Computed values

Crystal & Symmetry & Case & Theory & Remark & Result \\
\hline
reactant adduct Sc(N(CH₃)₂)3···CH₃ of the gas-phase abstraction leading to Sc(CH₃NCH₂)(N(CH₃)₂)2 + CH₄ & - & spin multiplicity 2 & PW6B95-D3(BJ)//ωB97X-D3(BJ) & not checked against measurements & ΔH(298 K) relative to separated reactants -80.4 kJ/mol \\
BeTe & F-43m & in tension along [100], other stresses relaxed & RPBE & past the first instability in r2SCAN & true axial stress σt under 45% tensile strain 22.4 GPa; true axial stress σt under 47.5% tensile strain 22.3 GPa; true axial stress σt under 50% tensile strain 22.0 GPa; true axial stress σt under 52.5% tensile strain 21.5 GPa \\
Ge(100)-(2×1), with one H on each dimer atom, after replacing 1.6 H per nm² by Br & - & removal of one surface atom as GeBr2(g), 1.28 nm² cell & rev-vdW-DF2//r²SCAN+rVV10 & not checked against measurements; an upper bound & minimum removal energy over the sites sampled, any ligands coming from the surface 4.02 eV \\
hexagonal BN & - & v_{B}-Si_{B} complex, at the measured lattice, charge -1, spin 1/2, about C1 symmetry, nucleus: N with 2 B at 1.40 Å, with the most spin & HSE06 & - & Np↑ − Np↓ in the atom's PAW sphere 0.435 electrons \\
zinc blende ZnS & - & Hᵢ-Ag_{Zn} complex, charge 0, C3v symmetry, local vibrational mode: the highest of 4, mainly a stretch of S-H & PBEsol at r²SCAN's lattice & - & harmonic mode frequency ω (64-site supercell, Brillouin zone sampled at one point) 2191 1/cm \\
(La, Al) co-substituted perovskite BaTiO₃ (1 La on Ba sites and 1 Al on Ti sites per 8 formula units) & - & one quasi-random supercell, stress: none, space group: R3m, pseudocubic axes: a ≤ b ≤ c & LDA & the same calculation in r2SCAN+rVV10 missed its lab check; the cell is polar, so this may be a frozen ferroelectric's response & soft-mode wavenumber along a 79 1/cm; b-axis soft-mode frequency 79 1/cm; frequency of the soft mode polarized along c 79 1/cm; relative contribution of the soft mode to the lattice dielectric constant along a 0.38; soft-mode share of the b-axis lattice permittivity 0.38; soft-mode dielectric strength normalised to the sum over all polar phonons (E ∥ c) 0.38 \\
single hafnium atom on the (111) face of rhodium & - & - & RPBE & the same calculation in r2SCAN+rVV10 missed its lab check on barriers & adatom migration barrier for hopping in the most favorable direction 0.296 eV \\
bare, unpassivated (101̄0) AlN & - & C atom (in C2H5; bonded to 2 H and C, and to Al of the surface) of reacted AlEt3 (split into C4H10Al (on Al and N) and C2H5 (on Al)), areal coverage of 1.08 per square nanometer & PBEsol ΔSCF on r²SCAN+rVV10 geometries & its lab check passed, but had no case like this; other products may be lower & EB(C 1s) (adsorbate-free surface E_vac = 0, calibrated to one experimental line) 288.39 eV \\
SiO₂/Si(001) interface (model 2) & - & Si dangling bond (backed by three Si, a model of the Pb1 centre) near the interface, 1.1 Å into the Si from interface 2, total charge 0, reaction: Si• + HF → Si-F + H & r²SCAN+rVV10 & one path at one site in one model; an end point may not be fully relaxed; not checked against measurements & reaction energy for infinitely separated reactants and products 0.35 eV \\
otherwise uncovered (110) surface of AlAs & - & reaction AsH2* → AsH* + H* (decomposition of an adsorbed fragment; the group's H moves to a surface As atom that is three or more bonds from its site) at two bonded surface atoms (Al-AsH2 and As-H), 1.36 nm² supercell & r²SCAN+rVV10 & - & d(H-As) of the new bond, product 1.52 Å \\
F-43m InP with [Pb_In] = 1.2×10²¹ cm⁻³ (6.25% of In sites) & - & periodic doping, neutral charge state, lattice vectors held at pristine r2SCAN+rVV10 values, SOC off & TASK on r²SCAN geometries & not checked against measurements; its carriers are neither clearly free nor bound & calculated average minority-spin in-gap impurity band energy relative to the VBM 1.57 eV; calculated E_min − EV for the minority-spin impurity band in the band gap 1.22 eV; calculated top of the minority-spin in-gap impurity band relative to the VBM 1.66 eV; occupancy of the minority-spin in-gap impurity band 2 %; Pb-projected weight of the in-gap impurity band (minority spin) 28 %; fraction of the minority-spin in-gap impurity band localized on the nearest neighbors of Pb 49 % \\
diamond(100)-(2×1), with one H on each dimer atom & - & O atom (in OH; bonded to H, and to C of the surface) of reacted atomic O (turned into OH (with H from the slab, on C)), areal coverage of 0.99 per square nanometer & r²SCAN on r²SCAN+rVV10 geometries & other products may be lower & atoms-in-molecules (AIM) charge on O in the ground state -1.19 e; final-state Bader charge of O, including the core-hole charge -0.73 e; increase in the adsorbate's Bader electron population with the core hole (an overestimate of the charge transfer) 0.31 \\
amorphous In-Ga-Zn oxide (In:Ga:Zn = 10:1:1) & - & In atom (bonded to 5 O at 2.04 to 2.32 Å), defect-free, quenched sample 6 & HSE06 on r²SCAN geometries & such values missed their lab check, which had only other elements; a learned potential made the glass & ¹¹⁵In quadrupole coupling C_Q (eQV_zz/h) -205 MHz \\
non-crystalline Ga-Zn oxide of metal composition Ga:Zn = 5:1 & - & O atom (bonded to 3 Ga; 2.69 Å from the defect) at an O vacancy (charge +2; the missing O was bonded to 2 Ga and 1 Zn; nearest metals Zn at 2.1 Å, Ga at 2.4 Å, Ga at 2.6 Å, Ga at 2.9 Å and Ga at 3.2 Å) & HSE06 on r²SCAN geometries & such values missed their lab check; a learned potential made the glass & C_Q(¹⁷O) 6.79 MHz \\
perovskite CaTiO3 with 6 Nd for Ca and 6 Al for Ti in 8 formula units & - & one quasi-random cell, stress-free, space group Pm, pseudocubic axes a ≤ b ≤ c & r²SCAN+rVV10 & not checked against measurements; includes local shifts around the defects & mean Ti polar displacement along the a axis 0.000 Å; mean Ti polar displacement along the b axis 0.047 Å; mean Ti polar displacement ⟨uc⟩ 0.052 Å; formal-charge ionic polarization 0.6 μC cm⁻² \\
wurtzite Al₀.₆₇Sc₀.₃₃N(0001) capacitor with short-circuited W(110) electrodes & - & 8 cation planes thick, ordered alloy with zigzag chains of the rarer cation, bcc W strained to fit the film, abrupt single-domain model, with 2/3 N added for each outermost cation at its top interface, polarized away from the top interface, at the interface that the polarization points away from & r²SCAN+rVV10 & not checked against measurements; an electrode reconstructed & interfacial N–W contact density (N in the film, W in the electrode) 37.4 per nm²; shortest N(film)–W(electrode) distance 1.88 Å; mean contact distance between the film's nitrogen and the electrode's tungsten atoms 2.07 Å; interfacial Al–W contact density (Al in the film, W in the electrode) 10.9 per nm²; shortest Al(film)–W(electrode) distance 2.83 Å; mean contact distance between the film's aluminum and the electrode's tungsten atoms 3.07 Å \\